DFT results

rock-salt MgO, neutral point defect V_O, net charge 0 by CCSD(T) embedded in RPA+ (remark: this method missed its lab check) → formation energy relative to ½ O2(g) 7.58 eV
corundum Al2O3, neutral point defect V_O, net charge 0 by RPA+ on HSE06's orbitals (remark: this method missed its lab check) → formation energy relative to ½ O2(g) 7.55 eV